Crystal, Space group, Case, Functional, Mn self-force constant along the softest principal axis [eV/Å²], Middle eigenvalue of the on-site force-constant matrix of Mn [eV/Å²], Largest eigenvalue of the on-site force-constant matrix of Mn [eV/Å²]
GaInO₄Zn, "R3m, rhombohedral", "Mn substitutional on Ga (Mn_Ga), ordered host lattice, charge-neutral defect, N↑ − N↓ = 4", r2SCAN, 15.4, 15.4, 23.9